Simulation summary

Q: What does r²SCAN+rVV10 give for the reaction Al-O + H2 → Al-H + H-O of one molecule with one Al-O bond in a-Zr₂Al₂O₇ (at a 1.83 Å Al–O bond taken as representative, attacked Al coordinated to 5 O, leaving O to 2 Al and 1 Zr at angles of 105° and 152° to the bond, IS with the molecule adjacent) (remark: a learned potential made the glass)?
A: The attacked-Al Bader charge is 2.51 e, the q_Bader(leaving O) is -1.54 e, the Bader charge of the molecule-derived attacking H is -0.02 e and the AIM charge on the hydrogen atom being transferred is -0.02 e.

Task: estimate the r²SCAN+rVV10 result for the reaction Al-O + H2 → Al-H + H-O of one molecule with one Al-O bond in a-LaAlO₃ (at one 1.78 Å bond picked for a low transition state, with the attacked Al bonded to 4 O, and the leaving O to 3 Al and 1 La at angles of 91°, 92° and 175° to the bond, in the product) (remark: a learned potential made the glass; other bonds change too; the attacked bond doesn't fully break).
Answer: attacked-Al Bader charge 2.45 e, q_Bader(leaving O) -1.51 e, Bader charge of the molecule-derived attacking H -0.72 e and AIM charge on the hydrogen atom being transferred 0.63 e